Within r²SCAN, the C_i–H_i complex in 4H-silicon carbide (P63mc) (4H polytype, charge 0, Cs symmetry, local vibrational mode: the 2nd highest of 7, a bend or wag of H across its bond to C) is found to have a KE(defect H)/KE(mode) of 0.73, a squared amplitude of the mode's normalized mass-weighted eigenvector on one C atom 1.40 Å from the defect's C of 0.22, a KE(defect C)/KE(mode) of 0.04 and a vibration angle of the defect's H atom with respect to the c-axis of 51 degrees.